Relaxed structures from a DFT study of interstitial H near the interface of orthorhombic Hf0.5Zr0.5O2(100) on amorphous Al2O3

They can include metastable forms and reference structures, such as a clean host or a free molecule. Learned potentials proposed many of the starting structures, and made any amorphous part.

A periodic cell (Al54HHf25O181Zr25, charge -1), relaxed in r2SCAN:
286
Lattice="11.3069 0 0 0.0483 11.343 0 0 0 24.4208" pbc="T T T"
O 6.182 1.612 0.117
O 7.109 3.962 0.054
O 3.537 8.223 0.094
O 7.562 8.644 0.052
O 4.476 10.779 0.102
O 1.398 3.423 0.166
O 4.657 4.442 0.179
O 8.601 6.136 0.174
O 10.059 10.099 0.369
O 8.936 2.175 0.46
O 11.128 6.453 0.511
O 1.803 10.998 0.514
Zr 6.388 11.124 0.966
Zr 1.913 1.657 1.142
Zr 4.236 6.489 1.096
Zr 8.848 4.309 1.153
Zr 11.062 8.326 1.214
Hf 1.117 5.09 1.411
Hf 9.85 0.628 1.537
Hf 5.535 3.119 1.456
Hf 7.399 7.245 1.507
H 5.589 8.014 1.483
Hf 3.221 9.734 1.462
O 3.785 1.822 1.801
O 10.65 4.031 2.047
O 8.153 10.93 1.963
O 5.957 5.829 2.126
O 1.488 8.619 2.072
O 9.451 7.939 2.448
O 0.399 1.157 2.482
O 2.833 5.637 2.545
O 5.059 10.242 2.503
O 7.341 3.399 2.587
O 6.072 1.209 2.704
O 1.634 3.403 2.78
O 8.351 5.709 2.809
O 3.753 8.035 2.794
O 10.57 10.303 2.85
O 0.367 6.371 3.106
O 2.622 10.974 3.117
O 9.386 1.747 3.219
O 7.136 8.498 3.213
O 4.878 3.821 3.299
Zr 4.345 0.672 3.714
Zr 8.817 9.665 3.715
Zr 11.136 2.91 3.761
Zr 2.06 7.423 3.81
Zr 6.597 5.096 3.889
Hf 7.549 1.843 4.069
Hf 3.067 4.092 4.112
Hf 9.855 6.394 4.062
Hf 5.305 8.672 4.051
Hf 0.796 10.918 4.088
O 3.134 2.017 4.64
O 5.402 6.602 4.622
O 7.698 11.11 4.633
O 9.98 4.343 4.655
O 0.921 8.88 4.655
O 0.138 1.29 5.132
O 9.21 8.108 5.125
O 4.67 10.404 5.13
O 6.945 3.523 5.216
O 2.408 5.829 5.151
O 5.786 1.311 5.374
O 1.293 3.565 5.408
O 8.091 5.841 5.396
O 3.55 8.133 5.401
O 10.345 10.382 5.431
O 8.839 2.021 5.839
O 11.133 6.576 5.814
O 6.574 8.838 5.832
O 4.34 4.295 5.863
O 2.066 11.08 5.851
Zr 1.943 1.795 6.402
Zr 8.753 4.09 6.418
Zr 4.228 6.376 6.394
Zr 11.002 8.642 6.407
Zr 6.497 10.9 6.382
Hf 9.976 0.619 6.723
Hf 0.968 5.155 6.724
Hf 7.761 7.435 6.712
Hf 3.262 9.704 6.738
Hf 5.494 2.877 6.752
O 6.082 6.248 7.237
O 3.783 1.711 7.306
O 10.586 3.985 7.308
O 1.538 8.579 7.301
O 8.312 10.81 7.313
O 2.741 5.665 7.724
O 0.448 1.113 7.751
O 7.265 3.411 7.786
O 9.524 7.952 7.782
O 5.049 10.204 7.819
O 6.15 1.154 8.04
O 8.454 5.675 8
O 3.906 7.96 8.013
O 10.651 10.203 8.035
O 1.616 3.391 8.059
O 9.398 1.764 8.498
O 4.901 3.972 8.508
O 0.378 6.288 8.464
O 7.164 8.501 8.472
O 2.685 10.807 8.514
Zr 4.39 0.587 9.05
Zr 6.625 5.166 9.019
Zr 2.127 7.389 9.013
Zr 11.11 2.866 9.058
Zr 8.844 9.716 9.084
Hf 0.823 10.825 9.3
Hf 7.601 1.865 9.422
Hf 3.096 4.015 9.366
Hf 9.884 6.399 9.356
Hf 5.381 8.587 9.408
O 5.365 6.54 9.83
O 3.19 1.974 9.944
O 0.93 8.814 9.921
O 10.061 4.369 10.003
O 7.709 11.18 9.974
O 0.187 1.19 10.327
O 2.438 5.732 10.256
O 7.002 3.593 10.379
O 9.303 8.117 10.43
O 4.74 10.336 10.529
O 8.059 5.895 10.557
O 10.302 10.44 10.635
O 5.734 1.355 10.719
O 1.303 3.48 10.731
O 3.521 8.069 10.677
O 6.785 8.898 11.019
O 8.883 2.025 11.178
O 4.354 4.236 11.237
O 11.12 6.61 11.195
O 2.108 10.914 11.205
Zr 1.886 1.556 11.542
Zr 4.104 6.28 11.648
Zr 8.627 4.173 11.667
Zr 11.066 8.762 11.654
Zr 6.523 10.87 11.707
Hf 0.805 5.057 11.9
Hf 7.885 7.427 11.97
Hf 3.399 9.548 12.124
Hf 10.017 0.622 12.172
Hf 5.344 2.747 12.216
O 5.912 6.841 12.349
O 10.457 4.121 12.671
O 2.351 5.939 12.744
O 8.451 10.687 12.707
O 3.432 1.971 12.774
O 1.51 8.543 12.801
O 0.397 1.639 12.951
O 7.098 3.404 12.989
O 8.329 5.72 13.118
O 9.681 8.09 13.139
O 11.117 10.364 13.121
O 6.116 0.928 13.215
O 5.208 9.805 13.207
O 3.822 7.714 13.447
O 7.39 8.272 13.835
O 9.432 1.97 13.916
O 1.374 3.881 13.909
Al 5.635 7.807 13.902
O 2.87 10.458 13.907
Al 10.975 2.976 13.959
O 4.414 3.81 14.137
Al 2.112 7.173 14.06
Al 8.684 9.515 14.08
Al 2.896 2.906 14.193
Al 1.202 9.928 14.2
Al 7.927 2.732 14.371
O 0.313 6.374 14.48
Al 10.181 7.36 14.749
Al 6.404 0.334 14.842
Al 7.693 5.736 14.766
O 5.94 6.084 14.8
Al 4.219 9.96 15.012
Al 4.477 5.183 15.201
O 1.586 8.438 15.299
O 7.783 10.553 15.261
O 8.119 4.136 15.434
Al 0.974 4.963 15.409
O 2.763 5.831 15.356
O 10.043 9.058 15.404
O 7.005 1.813 15.496
O 5.271 8.528 15.501
O 2.326 2.124 15.563
O 10.821 3.857 15.604
O 0.771 10.992 15.637
O 8.918 6.616 15.743
O 5.063 11.34 15.805
Al 1.63 0.924 16.521
O 3.244 9.949 16.531
Al 11.02 9.972 16.591
Al 9.39 3.959 16.686
O 4.44 4.886 16.951
Al 6.111 8.149 17.012
Al 2.221 8.652 16.957
Al 8.211 10.296 16.957
Al 7.333 1.98 17.191
O 1.176 5.236 17.226
O 9.079 2.307 17.317
O 7.85 8.626 17.331
O 6.644 6.453 17.428
O 9.81 10.889 17.439
Al 2.929 5.672 17.484
Al 4.336 11.024 17.494
O 7.282 0.284 17.733
Al 8.563 6.886 17.679
O 0.44 1.383 17.77
O 3.108 7.393 17.767
O 0.733 9.194 17.817
O 2.779 0.657 17.852
O 6.442 3.217 17.881
Al 5.936 4.85 17.903
O 5.348 9.441 17.926
O 9.013 5.08 17.99
O 10.343 7.173 18.237
Al 10.084 1.161 18.284
Al 0.22 5.871 18.59
O 5.053 0.325 19.005
Al 1.634 1.11 19.176
O 3.117 5.362 19.304
Al 0.049 8.355 19.301
Al 6.885 0.123 19.448
O 1.224 7.019 19.476
Al 5.004 9.238 19.613
O 1.683 2.869 19.744
O 5.854 4.938 19.663
O 8.003 6.819 19.686
O 10.211 2.155 19.8
O 10.866 4.764 19.784
Al 3.064 7.255 19.773
O 5.004 7.495 19.846
O 3.225 9.219 19.835
O 8.818 0.213 19.93
Al 9.053 5.15 19.96
O 0.523 11.203 19.975
O 9.827 8.922 20.118
O 6.827 1.638 20.348
O 4.452 2.843 20.337
O 8.118 3.721 20.308
Al 3.062 3.901 20.255
Al 6.322 6.466 20.303
Al 0.099 3.236 20.43
O 6.422 10.041 20.35
O 2.751 0.563 20.505
Al 4.431 1.089 20.455
Al 6.279 3.384 20.484
Al 8.608 2.006 20.633
Al 2.055 10.257 20.746
Al 10.25 10.604 20.655
O 0.821 8.955 20.966
Al 8.914 7.713 21.135
O 9.326 6.009 21.559
O 3.04 7.188 21.79
O 2.529 4.321 21.943
O 4.998 0.297 21.965
O 6.461 6.238 22.019
O 7.739 8.726 22.005
O 0.23 2.788 22.134
Al 6.322 10.293 22.113
O 6.252 3.484 22.288
O 8.751 2.06 22.393
O 0.479 6.359 22.445
Al 0.28 8.114 22.406
O 2.786 10.114 22.407
O 10.272 10.594 22.401
O 5.301 8.881 22.55
Al 2.146 5.926 22.675
Al 3.591 8.569 22.8
Al 1.809 3.006 22.926
O 9.869 8.001 22.88
Al 3.641 0.15 23.118
Al 6.608 7.747 23.08
Al 10.043 6.015 23.306
O 2.733 1.612 23.383
Al 7.329 2.472 23.444
Al 10.185 2.487 23.421
Al 6.031 4.943 23.381
Al 8.832 9.584 23.405
O 7.42 10.881 23.394
O 10.014 4.238 23.767
O 0.797 8.964 23.817
Al 0.231 10.697 23.816
O 11.134 1.115 24.231
O 5.914 6.589 24.232
O 2.441 5.878 24.398

A periodic cell (Al54HHf25O181Zr25, charge -1), relaxed in r2SCAN:
286
Lattice="11.3069 0 0 0.0483 11.343 0 0 0 24.4208" pbc="T T T"
O 6.237 1.506 0.106
O 1.444 3.479 0.15
O 7.094 3.904 0.069
O 8.589 6.037 0.106
O 3.599 8.19 0.109
O 4.476 10.745 0.113
O 4.697 4.486 0.215
O 8.957 2.159 0.411
O 8.705 8.59 0.41
O 10.302 10.324 0.361
O 11.073 6.525 0.52
O 1.881 11.039 0.505
H 6.342 8.921 0.805
Zr 6.408 10.981 1.038
Zr 1.907 1.723 1.135
Zr 8.856 4.287 1.131
Zr 4.168 6.408 1.054
Zr 10.918 8.448 1.196
Hf 5.555 2.987 1.445
Hf 1.05 5.137 1.401
Hf 7.591 7.345 1.405
Hf 9.895 0.677 1.533
Hf 3.222 9.725 1.487
O 3.795 1.808 1.801
O 10.657 3.999 2.017
O 1.458 8.591 2.039
O 8.21 10.979 1.98
O 5.892 6.246 2.202
O 0.428 1.157 2.492
O 2.815 5.662 2.493
O 7.314 3.419 2.556
O 5.044 10.233 2.55
O 6.059 1.219 2.741
O 8.357 5.735 2.741
O 9.617 7.891 2.691
O 3.829 8.022 2.739
O 1.649 3.413 2.756
O 10.566 10.306 2.857
O 2.624 10.927 3.146
O 9.394 1.793 3.227
O 4.88 3.954 3.185
O 0.414 6.241 3.185
O 7.159 8.534 3.184
Zr 4.34 0.642 3.747
Zr 11.154 2.922 3.762
Zr 6.598 5.168 3.79
Zr 2.066 7.435 3.757
Zr 8.833 9.672 3.762
Hf 7.558 1.863 4.079
Hf 3.076 4.111 4.087
Hf 9.872 6.391 4.114
Hf 5.336 8.647 4.084
Hf 0.793 10.906 4.095
O 3.154 2.038 4.619
O 9.958 4.315 4.646
O 5.429 6.61 4.691
O 0.912 8.86 4.656
O 7.708 11.13 4.651
O 0.137 1.295 5.13
O 2.422 5.838 5.129
O 6.922 3.562 5.177
O 9.191 8.124 5.21
O 4.685 10.396 5.153
O 5.788 1.316 5.382
O 1.298 3.572 5.391
O 8.088 5.853 5.366
O 3.546 8.137 5.38
O 10.355 10.387 5.435
O 4.321 4.283 5.843
O 11.119 6.572 5.845
O 6.585 8.847 5.843
O 2.077 11.085 5.848
O 8.811 2.021 5.852
Zr 1.945 1.801 6.394
Zr 8.733 4.097 6.399
Zr 4.221 6.373 6.392
Zr 10.998 8.645 6.422
Zr 6.502 10.91 6.396
Hf 9.973 0.628 6.725
Hf 5.492 2.89 6.733
Hf 0.97 5.148 6.719
Hf 7.766 7.431 6.726
Hf 3.264 9.697 6.738
O 3.782 1.708 7.296
O 10.579 3.977 7.295
O 6.078 6.242 7.251
O 1.54 8.576 7.303
O 8.319 10.809 7.32
O 0.452 1.114 7.743
O 2.735 5.658 7.721
O 7.259 3.411 7.774
O 9.534 7.949 7.816
O 5.049 10.199 7.826
O 6.15 1.152 8.035
O 1.614 3.388 8.045
O 8.455 5.673 7.989
O 3.905 7.954 8.005
O 10.654 10.206 8.032
O 9.398 1.758 8.498
O 4.895 3.971 8.497
O 0.38 6.273 8.471
O 7.164 8.502 8.478
O 2.685 10.802 8.512
Zr 4.388 0.586 9.042
Zr 11.107 2.866 9.046
Zr 6.619 5.164 9.011
Zr 2.123 7.384 9.011
Zr 8.849 9.713 9.088
Hf 0.825 10.82 9.297
Hf 7.596 1.859 9.416
Hf 3.093 4.012 9.358
Hf 9.882 6.397 9.357
Hf 5.377 8.584 9.407
O 5.36 6.537 9.832
O 3.184 1.97 9.934
O 0.922 8.807 9.917
O 10.055 4.36 9.999
O 7.704 11.175 9.974
O 0.183 1.185 10.318
O 2.438 5.727 10.252
O 6.998 3.585 10.371
O 9.294 8.113 10.44
O 8.055 5.888 10.549
O 4.734 10.334 10.533
O 10.297 10.435 10.633
O 5.729 1.352 10.708
O 1.298 3.477 10.719
O 3.516 8.066 10.673
O 6.772 8.89 11.024
O 8.876 2.015 11.176
O 4.35 4.229 11.226
O 11.116 6.604 11.192
O 2.103 10.907 11.204
Zr 1.881 1.551 11.531
Zr 4.097 6.273 11.642
Zr 8.623 4.163 11.657
Zr 11.058 8.756 11.651
Zr 6.519 10.865 11.699
Hf 0.797 5.049 11.893
Hf 7.876 7.416 11.966
Hf 3.399 9.543 12.122
Hf 10.014 0.617 12.17
Hf 5.338 2.741 12.206
O 5.905 6.826 12.349
O 10.452 4.11 12.667
O 2.342 5.931 12.738
O 8.443 10.681 12.709
O 3.427 1.967 12.761
O 1.506 8.537 12.795
O 0.398 1.632 12.944
O 7.095 3.388 12.983
O 8.324 5.706 13.109
O 9.672 8.079 13.134
O 11.11 10.355 13.117
O 6.094 0.916 13.206
O 5.209 9.792 13.219
O 3.815 7.704 13.439
O 7.383 8.254 13.833
O 9.436 1.956 13.907
O 1.366 3.876 13.907
Al 5.628 7.799 13.898
O 2.869 10.449 13.907
Al 10.974 2.967 13.955
O 4.403 3.811 14.121
Al 2.102 7.166 14.052
Al 8.675 9.5 14.074
Al 2.889 2.9 14.178
Al 1.198 9.92 14.188
Al 7.926 2.708 14.359
O 0.301 6.367 14.476
Al 10.166 7.345 14.742
Al 6.393 0.299 14.823
Al 7.683 5.711 14.753
O 5.932 6.069 14.799
Al 4.21 9.944 15.018
Al 4.458 5.181 15.186
O 2.748 5.832 15.348
O 1.579 8.432 15.289
O 7.766 10.519 15.261
O 8.111 4.113 15.424
Al 0.963 4.959 15.406
O 10.03 9.043 15.398
O 7.03 1.761 15.475
O 2.329 2.107 15.543
O 5.251 8.504 15.504
O 10.813 3.846 15.602
O 0.77 10.982 15.624
O 8.904 6.595 15.733
O 5.065 11.316 15.814
Al 1.647 0.906 16.505
O 3.231 9.944 16.539
Al 11.005 9.971 16.569
Al 9.378 3.931 16.683
O 4.414 4.871 16.934
Al 2.197 8.648 16.948
Al 6.095 8.119 17.012
Al 8.198 10.262 16.955
Al 7.342 1.921 17.172
O 1.164 5.237 17.225
O 9.079 2.275 17.312
O 7.837 8.591 17.325
O 6.625 6.42 17.431
O 9.796 10.879 17.423
Al 2.918 5.672 17.483
Al 4.343 10.992 17.506
O 7.257 0.238 17.747
O 0.451 1.376 17.744
Al 8.546 6.855 17.656
O 2.811 0.673 17.84
O 6.415 3.156 17.8
Al 5.931 4.786 17.842
O 3.084 7.396 17.765
O 0.705 9.186 17.799
O 5.347 9.408 17.933
O 8.991 5.056 17.984
O 10.311 7.16 18.227
Al 10.099 1.14 18.285
Al 0.203 5.875 18.583
O 5.043 0.192 19.084
Al 1.653 1.141 19.148
O 3.109 5.381 19.305
Al 11.302 8.358 19.276
Al 6.921 0.075 19.479
O 1.192 7.036 19.471
O 5.831 4.858 19.592
Al 5.015 9.276 19.637
O 1.692 2.901 19.697
O 7.961 6.776 19.707
O 10.215 2.179 19.773
O 10.845 4.786 19.789
Al 3.039 7.288 19.753
O 4.981 7.506 19.837
O 3.22 9.241 19.844
O 8.848 0.218 19.909
O 0.523 11.241 19.936
Al 9.026 5.137 19.967
O 9.759 8.93 20.091
Al 3.081 3.904 20.236
Al 6.255 6.397 20.207
O 6.828 1.608 20.337
O 4.454 2.816 20.347
O 8.096 3.702 20.3
Al 0.109 3.253 20.395
O 6.506 9.985 20.404
O 2.746 0.595 20.494
Al 4.441 1.062 20.487
Al 6.272 3.35 20.504
Al 8.619 1.997 20.614
Al 10.28 10.59 20.642
Al 2.037 10.299 20.711
O 0.778 9.008 20.908
Al 8.885 7.691 21.161
O 9.249 5.965 21.591
O 2.932 7.245 21.793
O 2.554 4.329 21.922
O 6.123 6.065 21.935
O 5.01 0.257 21.991
O 0.263 2.809 22.091
O 7.609 8.484 22.137
Al 6.303 10.224 22.167
O 6.273 3.412 22.31
O 8.78 2.031 22.373
O 0.447 6.332 22.427
Al 0.335 8.104 22.351
O 5.14 8.871 22.449
O 2.704 10.201 22.414
O 10.314 10.665 22.386
Al 2.115 5.912 22.644
O 9.923 8.07 22.678
Al 6.284 7.582 22.816
Al 3.433 8.621 22.832
Al 1.825 3.021 22.914
Al 3.652 0.17 23.165
Al 10.047 5.994 23.288
O 2.793 1.664 23.38
Al 10.231 2.49 23.379
Al 6.032 4.874 23.394
Al 9.022 9.614 23.421
Al 7.375 2.411 23.468
O 7.455 10.654 23.457
O 10.07 4.223 23.762
O 0.847 8.97 23.759
Al 0.407 10.772 23.78
O 11.269 1.225 24.205
O 6.037 6.671 24.259
O 2.409 5.881 24.361

A periodic cell (Al54HHf25O181Zr25, charge -1), relaxed in r2SCAN:
286
Lattice="11.3069 0 0 0.0483 11.343 0 0 0 24.4208" pbc="T T T"
O 6.167 1.55 0.094
O 7.085 3.925 0.056
O 3.551 8.18 0.1
O 4.415 10.797 0.13
O 1.383 3.396 0.164
O 4.687 4.481 0.221
O 8.606 6.054 0.174
O 10.088 10.092 0.353
O 8.937 2.158 0.465
O 11.115 6.471 0.483
O 1.77 10.974 0.528
Zr 4.158 6.413 1.035
Zr 6.353 11 1.011
Zr 1.891 1.628 1.138
Zr 8.83 4.282 1.143
H 6.055 8.926 1.069
Zr 11.07 8.335 1.214
Hf 5.528 3.019 1.438
Hf 1.063 5.077 1.397
Hf 9.834 0.612 1.524
Hf 7.481 7.351 1.476
Hf 3.234 9.726 1.472
O 3.762 1.83 1.817
O 8.152 10.892 1.97
O 10.631 4.053 2.056
O 1.515 8.607 2.062
O 5.889 6.207 2.212
O 9.421 7.959 2.421
O 0.367 1.166 2.479
O 2.774 5.663 2.515
O 7.285 3.433 2.568
O 4.995 10.286 2.597
O 6.052 1.225 2.722
O 3.834 8.023 2.743
O 1.608 3.415 2.781
O 8.325 5.726 2.781
O 10.566 10.291 2.85
O 0.341 6.416 3.087
O 2.589 10.988 3.112
O 9.352 1.759 3.203
O 4.853 3.949 3.211
O 7.113 8.524 3.244
Zr 4.325 0.673 3.737
Zr 8.799 9.689 3.732
Zr 11.114 2.912 3.76
Zr 6.566 5.162 3.83
Zr 2.083 7.44 3.776
Hf 9.836 6.399 4.049
Hf 7.528 1.875 4.076
Hf 3.05 4.109 4.096
Hf 5.297 8.684 4.105
Hf 0.778 10.921 4.089
O 3.124 2.05 4.636
O 9.954 4.354 4.641
O 0.916 8.879 4.644
O 7.684 11.14 4.643
O 5.4 6.627 4.697
O 0.117 1.298 5.129
O 2.39 5.842 5.128
O 9.203 8.114 5.113
O 6.909 3.567 5.194
O 4.652 10.422 5.178
O 5.77 1.335 5.377
O 1.266 3.577 5.401
O 8.066 5.863 5.377
O 3.525 8.149 5.388
O 10.328 10.389 5.429
O 8.815 2.043 5.836
O 11.104 6.577 5.808
O 2.053 11.096 5.849
O 4.307 4.301 5.85
O 6.573 8.869 5.856
Zr 1.927 1.812 6.399
Zr 8.724 4.114 6.402
Zr 4.208 6.383 6.403
Zr 10.992 8.644 6.395
Zr 6.483 10.929 6.398
Hf 9.959 0.634 6.719
Hf 5.476 2.903 6.743
Hf 0.943 5.164 6.714
Hf 7.747 7.443 6.71
Hf 3.246 9.72 6.747
O 3.768 1.724 7.302
O 10.562 3.996 7.299
O 6.065 6.263 7.253
O 1.523 8.588 7.296
O 8.301 10.829 7.318
O 0.432 1.125 7.744
O 2.714 5.672 7.719
O 7.249 3.427 7.778
O 9.511 7.965 7.774
O 5.04 10.213 7.836
O 6.136 1.17 8.037
O 8.44 5.689 7.99
O 3.891 7.97 8.007
O 10.639 10.214 8.028
O 1.597 3.4 8.051
O 9.384 1.774 8.492
O 4.882 3.992 8.499
O 0.361 6.3 8.458
O 7.157 8.509 8.477
O 2.671 10.82 8.512
Zr 4.378 0.601 9.049
Zr 11.092 2.879 9.049
Zr 6.611 5.18 9.016
Zr 2.111 7.399 9.008
Zr 8.834 9.727 9.08
Hf 9.87 6.411 9.348
Hf 0.806 10.837 9.294
Hf 7.589 1.876 9.418
Hf 3.078 4.027 9.358
Hf 5.371 8.601 9.406
O 5.35 6.552 9.829
O 3.176 1.988 9.936
O 0.92 8.826 9.915
O 10.044 4.381 9.993
O 7.7 11.192 9.971
O 0.175 1.203 10.32
O 2.425 5.744 10.252
O 6.987 3.601 10.376
O 9.295 8.129 10.427
O 8.046 5.907 10.549
O 4.729 10.349 10.532
O 10.294 10.451 10.631
O 5.723 1.365 10.711
O 1.29 3.493 10.722
O 3.51 8.081 10.671
O 6.775 8.909 11.017
O 8.874 2.035 11.171
O 4.343 4.248 11.226
O 11.112 6.621 11.187
O 2.096 10.926 11.201
Zr 1.876 1.568 11.535
Zr 4.099 6.292 11.64
Zr 8.62 4.185 11.659
Zr 11.06 8.773 11.651
Zr 6.516 10.881 11.703
Hf 0.8 5.072 11.892
Hf 7.881 7.439 11.964
Hf 3.393 9.562 12.117
Hf 10.009 0.632 12.167
Hf 5.34 2.764 12.203
O 5.909 6.85 12.341
O 10.452 4.131 12.66
O 2.349 5.948 12.737
O 8.447 10.692 12.702
O 3.43 1.98 12.758
O 1.506 8.553 12.795
O 0.39 1.645 12.946
O 7.093 3.417 12.978
O 8.327 5.732 13.106
O 9.683 8.098 13.14
O 11.111 10.373 13.119
O 6.122 0.94 13.209
O 5.206 9.816 13.204
O 3.819 7.726 13.441
O 7.39 8.279 13.83
O 9.424 1.981 13.905
Al 10.968 2.987 13.946
O 1.374 3.884 13.898
Al 5.634 7.812 13.893
O 2.869 10.467 13.901
O 4.418 3.821 14.119
Al 2.112 7.179 14.053
Al 8.689 9.522 14.076
Al 2.901 2.916 14.177
Al 1.201 9.934 14.193
Al 7.916 2.737 14.359
O 0.317 6.379 14.473
Al 10.188 7.367 14.749
Al 6.412 0.336 14.834
Al 7.691 5.75 14.754
O 5.939 6.093 14.788
Al 4.226 9.962 14.997
Al 4.482 5.186 15.194
O 2.767 5.832 15.346
O 1.588 8.441 15.291
O 7.797 10.562 15.261
O 8.109 4.148 15.412
Al 0.981 4.966 15.399
O 10.049 9.065 15.408
O 7.002 1.819 15.491
O 5.281 8.533 15.491
O 2.353 2.129 15.551
O 10.819 3.87 15.585
O 0.78 10.997 15.632
O 8.924 6.616 15.735
O 5.073 11.337 15.796
Al 1.658 0.925 16.501
O 3.257 9.94 16.518
Al 11.038 9.971 16.59
Al 9.383 3.982 16.654
O 4.451 4.885 16.943
Al 2.237 8.642 16.947
Al 6.128 8.152 16.997
Al 8.233 10.302 16.956
Al 7.336 1.983 17.184
O 1.187 5.217 17.217
O 9.088 2.322 17.266
O 7.866 8.631 17.326
O 6.651 6.458 17.413
O 9.834 10.906 17.442
Al 2.936 5.656 17.481
Al 4.351 11.018 17.483
O 7.315 0.291 17.738
O 0.476 1.41 17.744
Al 8.569 6.883 17.681
O 2.79 0.638 17.838
O 3.113 7.377 17.763
O 0.75 9.183 17.806
O 6.455 3.225 17.873
Al 5.947 4.857 17.9
O 5.355 9.431 17.919
O 9.002 5.072 17.978
Al 10.121 1.205 18.202
O 10.361 7.15 18.22
Al 0.227 5.845 18.582
O 5.071 0.35 18.965
Al 1.66 1.088 19.167
O 3.123 5.339 19.3
Al 0.072 8.34 19.282
Al 6.886 0.111 19.447
O 1.23 6.989 19.474
Al 5.001 9.205 19.599
O 1.679 2.839 19.741
O 5.874 4.939 19.663
O 8.016 6.803 19.666
O 10.188 2.098 19.77
O 10.861 4.719 19.754
Al 3.07 7.232 19.767
O 3.229 9.193 19.82
Al 9.049 5.117 19.942
O 5.011 7.47 19.855
O 8.754 0.163 20.012
O 0.544 11.195 19.963
O 9.855 8.922 20.062
Al 3.056 3.873 20.247
O 4.454 2.836 20.329
O 8.122 3.683 20.299
Al 6.343 6.461 20.319
O 6.372 10.045 20.338
Al 4.473 1.078 20.447
O 6.793 1.628 20.356
Al 0.081 3.187 20.405
O 2.787 0.539 20.493
Al 6.275 3.382 20.485
Al 8.586 1.958 20.635
Al 10.253 10.599 20.627
Al 2.076 10.24 20.738
O 0.85 8.936 20.945
Al 8.956 7.703 21.094
O 9.319 5.971 21.535
O 3.051 7.165 21.794
O 2.523 4.277 21.936
O 7.747 8.726 21.895
O 5.019 0.288 21.974
O 6.481 6.224 22.041
O 0.205 2.75 22.111
Al 6.344 10.263 22.106
O 6.234 3.502 22.288
O 8.718 2.033 22.399
O 0.488 6.315 22.419
Al 0.333 8.076 22.378
O 2.812 10.087 22.402
O 10.298 10.594 22.378
Al 2.148 5.884 22.643
O 5.335 8.859 22.572
O 9.919 7.989 22.746
Al 3.626 8.545 22.804
Al 1.777 2.972 22.917
Al 3.65 0.142 23.104
Al 6.686 7.744 23.06
Al 10.043 5.986 23.275
Al 8.908 9.566 23.322
O 2.711 1.585 23.377
Al 7.279 2.444 23.425
Al 10.164 2.461 23.414
Al 6.063 4.97 23.403
O 7.417 10.769 23.437
O 10.034 4.211 23.761
O 0.802 8.935 23.805
Al 0.25 10.683 23.809
O 11.131 1.104 24.222
O 5.918 6.668 24.273
O 7.897 8.43 24.293
O 2.414 5.821 24.368
